The In PKA in ordered In₀.₅Ga₀.₅As (CuAu-ordered zinc blende, PKA bonded to 4 As, 144-atom supercell, 0 K, recoil ≈3° off [100], 56° from the nearest bond direction, impact parameter 1.9 Å to the As atom 4.5 Å ahead, single trajectory at E_PKA = 18.8 eV) was studied in r2SCAN molecular dynamics, where its PKA displacement at t = 7.02 fs equals 0.39 Å, its PKA displacement at t = 11.11 fs equals 0.62 Å, its PKA displacement at t = 15.31 fs equals 0.84 Å, its PKA displacement at t = 21.85 fs equals 1.17 Å, its PKA displacement at t = 33.38 fs equals 1.73 Å and its PKA displacement at t = 50.39 fs equals 2.52 Å.
Within r2SCAN molecular dynamics, a recoiling N atom in BN (hexagonal BN structure, bonded to 3 B, 192-atom cell at 0 K, at r2SCAN+rVV10's lattice, kicked about 3° off [0001], 88° from pointing at a bonded neighbour, on a line that passes 0.2 Å from the B atom 3.2 Å ahead, one trajectory after a recoil of 32.6 eV) is found to have a PKA displacement at t = 2.65 fs of 0.56 Å, a PKA displacement at t = 3.72 fs of 0.78 Å, a PKA displacement at t = 5.36 fs of 1.10 Å, a PKA displacement at t = 7.66 fs of 1.51 Å, a PKA displacement at t = 11.57 fs of 2.11 Å and a PKA displacement at t = 17.4 fs of 2.38 Å.
The W PKA in WS₂ (2H, bonded to 6 S, 150-atom periodic cell, 0 K, lattice optimised with r2SCAN+rVV10, four-index PKA direction [0.69 0.31 -1 -0.51], 31° from the closest bond, path 1.2 Å from the S atom lying 2.1 Å ahead, ER = 17.2 eV (single run)) was studied in r2SCAN molecular dynamics, where its PKA displacement at t = 10.66 fs equals 0.44 Å, its PKA displacement at t = 13.55 fs equals 0.55 Å, its PKA displacement at t = 19.87 fs equals 0.77 Å, its PKA displacement at t = 28.96 fs equals 1.03 Å, its PKA displacement at t = 43.37 fs equals 1.38 Å and its PKA displacement at t = 62.43 fs equals 1.80 Å.
The Mo PKA in MoS₂ (2H polytype, coordinated by 6 S, 150-atom supercell, T = 0 K, r2SCAN+rVV10 lattice parameters, recoil direction about 3° from [1̄010] and 38° from the direction to a bonded neighbor, impact parameter 1.5 Å with the S atom 1.9 Å ahead, single trajectory at a recoil energy of 42.8 eV) was studied in r2SCAN molecular dynamics, where its PKA displacement at t = 69.65 fs equals 2.86 Å, its PKA displacement at t = 102.13 fs equals 3.42 Å, its PKA displacement at t = 153.04 fs equals 3.68 Å, its PKA displacement at t = 228.46 fs equals 3.60 Å, its PKA displacement at t = 340.56 fs equals 3.21 Å and its PKA displacement at t = 512.82 fs equals 3.03 Å.
Within r2SCAN molecular dynamics, the Sb PKA in GaSb [No. 216] (struck atom bonded to 4 Ga, 11.9 eV transferred, single event, 144 atoms per cell, 0 K, initial momentum along [0.32 -0.48 1], 26° off the direction to a bonded atom, Ga lying 2.4 Å downrange at a lateral offset of 1.2 Å) is found to have a PKA displacement at t = 861.16 fs of 0.45 Å and a PKA displacement at t = 1288.66 fs of 0.79 Å.